{"formula": "AlCoNiCu", "sg": "Pmmm", "xc": "HSE06 hybrid DFT", "net magnetization [μ_B/atom]": 0.4}